At the r2SCAN meta-GGA level, TiWO5 (space group Amm2) (-3% biaxial strain in the (010) plane, other dimensions held) shows a density of states within about 0.2 eV of the Fermi level of 0.077 states/eV per atom and a mean in-plane stress, positive in tension of -18.51 GPa.
According to HSE06 hybrid DFT, Ba₂Ni₃Sb₂O₂ (space group I4/mmm) (remark: doubtful) has a net magnetic moment of 0.01 μB/atom.